Relaxed structures from a DFT study of Ca on La's site next to Si on Al's site in LaAlO3 (R-3c)

They can include metastable forms, forms that only their symmetry keeps from distorting, and reference structures, such as a clean host or a free molecule. Many lattices were held, and may come from another functional. Learned potentials proposed many of the starting structures, and made any amorphous part.

A supercell with the defect (31 Al, 1 Ca, 31 La, 96 O and 1 Si atoms), relaxed in r2SCAN:
160
Lattice="0 0 -13.1112 0 -12.3987 4.3704 -10.7376 6.1994 4.3704" pbc="T T T"
Al -0.003 -6.192 -10.925
Si -2.659 -1.539 -10.916
O -3.881 -2.428 -9.883
O -1.323 -2.143 -9.884
O -2.86 -0.077 -9.88
La 0.001 -9.306 -9.825
La -2.681 -4.661 -9.826
O -0.179 -4.637 -9.831
La -5.379 0.006 -9.827
Al -2.684 -7.751 -8.739
Al -5.372 -3.097 -8.735
Al -0.003 -3.079 -8.748
Al -8.055 1.551 -8.739
Al -10.733 6.196 -8.718
O -2.516 -6.193 -7.655
O -4.1 -4.007 -7.67
O -1.428 -3.716 -7.661
O -5.19 -1.551 -7.665
O -4.101 0.906 -7.671
O -7.887 3.103 -7.652
O -9.48 5.277 -7.663
La -2.661 -10.842 -7.634
O -1.425 -8.664 -7.644
O -4.108 -8.376 -7.641
O -6.789 -3.729 -7.641
La -2.661 -1.534 -7.644
O -6.791 0.63 -7.649
O -1.441 0.636 -7.637
O -9.479 0.923 -7.644
La -10.717 3.118 -7.637
La -5.368 3.1 -7.646
Al -8.054 -4.65 -6.551
Al -2.683 -4.644 -6.561
Al -5.363 -0.005 -6.562
Al -0.003 0 -6.583
Al -0.004 -9.33 -6.543
Al -8.08 4.665 -6.547
O -1.26 -10.242 -5.467
O -3.933 -9.961 -5.474
O -5.529 -7.761 -5.453
La -2.682 -7.755 -5.461
O -0.172 -7.757 -5.455
La -8.052 -7.745 -5.457
O -3.948 -5.568 -5.475
O -6.629 -5.289 -5.464
O -1.259 -5.279 -5.468
O -8.218 -3.102 -5.456
La -5.372 -3.104 -5.458
O -2.854 -3.103 -5.461
O -6.624 -0.927 -5.469
O -1.26 -0.925 -5.466
O -9.315 -0.631 -5.463
O -3.943 -0.633 -5.466
O -5.529 1.546 -5.466
La -8.053 1.555 -5.462
O -9.327 3.71 -5.476
Al -2.655 -10.857 -4.377
Al -5.37 -6.199 -4.368
Al 0 -6.202 -4.369
Al -8.054 -1.554 -4.367
Al -2.684 -1.55 -4.372
Al -5.372 3.101 -4.37
O -2.521 -9.294 -3.287
O -4.108 -7.113 -3.277
O -6.794 -6.826 -3.271
O -1.424 -6.824 -3.272
O -10.586 -4.654 -3.29
La -8.081 -4.662 -3.252
La -2.683 -4.652 -3.281
O -5.192 -4.644 -3.28
O -6.793 -2.462 -3.266
O -1.427 -2.467 -3.272
O -9.482 -2.184 -3.275
O -4.11 -2.175 -3.272
La -10.734 -0.005 -3.274
O -7.888 0.003 -3.283
La -5.371 0.001 -3.281
O -2.518 0.002 -3.278
O -9.481 2.186 -3.277
O -4.111 2.182 -3.27
O -6.794 2.473 -3.275
O -10.588 4.649 -3.293
La -8.083 4.667 -3.302
Al -2.683 -7.751 -2.186
Al -5.369 -3.102 -2.181
Al -0.002 -3.097 -2.177
Al -2.686 1.546 -2.176
Al -8.054 1.554 -2.187
O -0.168 -10.856 -1.084
La -2.68 -10.849 -1.096
O -3.947 -8.671 -1.098
O -6.638 -8.385 -1.091
O -1.262 -8.387 -1.092
Ca -10.72 -6.191 -1.079
O -8.229 -6.203 -1.087
La -5.38 -6.206 -1.095
O -2.849 -6.203 -1.086
La 0 -6.201 -1.094
O -6.624 -4.025 -1.093
O -1.267 -4.007 -1.072
O -9.3 -3.712 -1.093
O -3.936 -3.728 -1.08
La -8.056 -1.554 -1.093
O -5.518 -1.556 -1.064
La -2.681 -1.548 -1.105
O -0.178 -1.55 -1.075
O -9.314 0.63 -1.095
O -3.946 0.617 -1.085
O -6.628 0.915 -1.093
La -10.734 3.105 -1.097
O -8.218 3.095 -1.085
Al 0.001 -9.3 -0.002
Al -8.074 -4.664 -0.009
Al -2.687 -4.654 -0.001
Al -5.367 0.008 -0.001
Al -8.053 4.649 -0.003
O -1.42 -9.932 1.108
La -2.682 -7.753 1.092
O -5.193 -7.741 1.086
O -6.788 -5.562 1.093
O -1.434 -5.544 1.102
O -9.468 -5.271 1.114
O -4.1 -5.264 1.099
La -10.734 -3.124 1.073
O -7.882 -3.095 1.089
La -5.384 -3.11 1.086
O -2.523 -3.025 1.142
O -9.468 -0.914 1.091
O -4.04 -0.948 1.144
O -1.489 -0.677 1.134
O -6.766 -0.632 1.106
O -5.191 1.54 1.09
O -10.576 1.551 1.099
La -8.057 1.551 1.092
O -6.789 3.729 1.09
O -9.479 4.022 1.101
Al -5.368 -6.197 2.183
Al -8.051 -1.553 2.185
Al -5.364 3.093 2.184
O -1.274 -11.5 3.302
La -5.373 -9.294 3.274
O -2.853 -9.305 3.286
O -6.626 -7.111 3.276
O -1.263 -7.118 3.273
O -9.317 -6.843 3.272
O -3.946 -6.833 3.278
La -8.06 -4.656 3.271
O -5.517 -4.632 3.273
O -9.308 -2.472 3.276
O -6.613 -2.184 3.277
O -8.218 -0.004 3.282
O -6.628 2.176 3.273
O -9.314 2.467 3.279
La -10.735 -6.197 5.461
O -7.888 -6.196 5.457
La -5.37 -6.2 5.465
O -9.475 -4.009 5.466
La -8.06 -1.552 5.467
O -10.578 -1.538 5.453
O -9.319 -5.57 7.641
